We ran DFT (r2SCAN) on Y5BSe4 in I4/m and found that its density is 5.502 g/cm³, its mean distance to the nearest neighbour is 2.717 Å, its lattice constant a is 9.045 Å, its lattice constant c is 5.689 Å and its mean distance from the B site to its 4 nearest neighbours is 2.575 Å.

When Au6Co2Ni in Fmmm is calculated with DFT (r2SCAN), the density is 16.06 g/cm³, the mean distance to the nearest neighbour is 2.670 Å, the lattice constant b is 11.58 Å and the mean distance from the Au site to its 12 nearest neighbours is 2.841 Å.

We ran DFT (r2SCAN) on Ti6NiAl in Pm-3 (+0.5% biaxial strain in the (001) plane) and found that its density is 4.901 g/cm³, its mean distance to the nearest neighbour is 2.514 Å, its shortest distance from Al to its first shell of neighbours is 2.814 Å, its longest distance from Al to its first shell of neighbours is 2.833 Å and its strain normal to the (001) plane is -0.436 %.

We ran DFT (PBEsol) on TaFe6Cd in P4/mmm and found that its density is 10.26 g/cm³, its mean distance to the nearest neighbour is 2.562 Å, its lattice constant a is 3.623 Å, its lattice constant c is 7.751 Å and its mean distance from the Cd site to its 12 nearest neighbours is 2.619 Å.